Calculated properties

We ran PET-OMat-S (machine-learned potential) on MnFe2NiB2 (Fmm2) (+5.4% shear strain between [100] and [010]) and found that its E_strain is 10.23 meV atom⁻¹ and its shear stress τ is 6.671 GPa.